Computed values

We ran DFT (LDA) on CrBr2 [No. 12] (at a pressure of 6 GPa) (remark: not the ground state; doubtful) and found that its net magnetization is 1.3 μ_B/atom.

When Zr3Si3N8 [No. 174] is calculated with PET-MAD-S 1.6+D3(BJ) (machine-learned potential), the G_VRH is 37.91 GPa, the Hill Young's modulus EH is 102.2 GPa, the elastic stiffness coefficient c11 is 141.2 GPa, the elastic stiffness coefficient c12 is 99.34 GPa, the elastic stiffness coefficient c13 is 59.31 GPa and the elastic stiffness coefficient c33 is 323.0 GPa.